Computed values

Formula, Functional, Remark, Closest Ru separation at the energetically most favourable adsorption site [Å], "Perpendicular height over the clean surface's highest atom, in the most favorable site [Å]", Atoms-in-molecules (AIM) charge at the lowest-energy site [e], Absolute Hirshfeld spin moment of the adatom at its most stable site [Bohr magnetons]
a single Ru adatom on Ru(0001) with a quarter monolayer of I, r²SCAN+rVV10, functionals disagree on its spin; the slab's magnetism may be an artefact; the added element's arrangement is assumed, 2.38, -0.45, 0.03, 1.62